DFT (LDA) run on a bilayer of GaSe-type In2SSe (S-In-In-Se from the bottom) on GaSe-type In2SSe (Se-In-In-S from the bottom) sliding from AbbA BccB to AbbA CaaC stacking, sites lettered from the bottom, anions in capitals (remark: not checked against measurements) finished: formation energy of a shear domain wall within the FK model = 0.770 eV/nm, γDW (tensile, Frenkel-Kontorova) = 1.292 eV/nm, domain wall (DW) width (tensile type, Frenkel-Kontorova estimate) = 5.04 nm
optB86b-vdW run on parallel MoSi2N4 bilayer with the top layer sliding from AbBcBbA BcCaCcB to AbBcBbA CaAbAaC stacking, at +2% biaxial strain, sites lettered from the bottom, anions in capitals (remark: not checked against measurements) finished: formation energy of a shear domain wall within the FK model = 1.600 eV/nm, γDW (tensile, Frenkel-Kontorova) = 2.622 eV/nm, domain wall (DW) width (tensile type, Frenkel-Kontorova estimate) = 10.96 nm